First-principles data

With HSE06, we obtain for the (100) surface plane of tetragonal InNi2Pu2 (space group P4/mbm) (film thickness 7.1 Å) (remark: not the ground state; doubtful: it includes the strain energy of another functional's geometry) a surface energy of 1.2 J/m².
Calculations on monoclinic PtNiMg4S8 (space group C2/m) with r²SCAN yield a mean distance from Ni to its 6 nearest neighbours of 2.349 Å and a mean distance from Pt to its 6 nearest neighbours of 2.406 Å.
Calculations on the (100) surface of CaB2C2 (space group I4/mcm) (10.7 Å film) with PBEsol yield an electron affinity of 4.1 eV.
Calculations on a neutral Cd vacancy (VCd) in tetragonal ZnCd2Mg3Te6 (space group P-4m2) (48-atom supercell, referenced to the pure elements) with optB86b-vdW (remark: doubtful: it includes the strain energy of another functional's geometry) yield a formation energy of 2.6 eV.
With SevenNet-l3i5+D3(BJ) (machine-learned potential), we obtain for monoclinic ordered Y2NBr0.5Cl2.5 (space group Cm) a transverse speed of sound in a polycrystal of 2.268 km/s and an elastic Debye temperature of 265.6 K.
With HSE06, we obtain for a (110) film of Pt3Ag7 (about 9 Å thick ({111} on the underlying cubic axes)) a calculated band gap of 0.0 eV.
With r²SCAN, we obtain for the (11-20) surface plane of hexagonal HfBaAs2 (space group P63/mmc) (film thickness 4.0 Å) a mean distance to the nearest neighbour of 2.771 Å, a distance between the film's outermost nuclei of 2.605 Å and a shortest distance between two atoms of 2.604 Å.
Calculations on the (100) surface of Sr8Ag (space group I4/mmm) (13.7 Å film) with optB88-vdW yield a work function of 2.6 eV.
Calculations on neutral antisite Rh on the Ga sublattice (RhGa) (site 3 of 3) in tetragonal Ga4CuRh3Sr2 (space group P-4m2) (30-atom simulation cell) with r²SCAN yield a mean outward shift of the defect site's first shell of neighbours of -0.045 Å and a largest shift of a host atom of 0.200 Å.
Calculations on Zr2Cu2GeSiAs2 (space group P-4m2) with SOGGA11 yield a density of states within about 0.4 eV of the Fermi level of 0.201 states/eV per atom.
With r²SCAN, we obtain for orthorhombic CrYbO3 (space group Pnma) (remark: 4f levels left out; 4f moments left out) a calculated widest gap near the Fermi level of 2.199 eV and a calculated gap between filled and empty levels of 2.199 eV.
Calculations on the (100) surface plane of tetragonal AlZnBaSi2 (space group I-4m2) (film thickness 8.9 Å) with LDA (remark: doubtful: it includes the strain energy of another functional's geometry) yield a surface energy of 0.9 J/m².
With TASK, we obtain for neutral antisite Ir on the Si sublattice (IrSi) in orthorhombic IrTaSi (space group Pnma) (24-atom simulation cell) a density of states within about 0.4 eV of the Fermi level of 0.328 states/eV per atom.
With r²SCAN, we obtain for the (0001) surface of Ir2In3 (space group P-3m1) (16.5 Å film) a density of states within about 0.2 eV of the Fermi level of 0.507 states/eV per atom.
With r2SCAN+D3(BJ)-ATM, we obtain for a Se-for-Te substitution (SeTe) (6-fold site) in sulphotsumoite (Bi3Te2S) (x_Se = 6.25%) a calculated gap between filled and empty levels of 0.000 eV.
Calculations on the (11-20) surface of NiAgBi2 (space group P-3m1) (12.9 Å film) with PBEsol (remark: doubtful) yield a density of states within about 0.2 eV of the Fermi level of 0.464 states/eV per atom.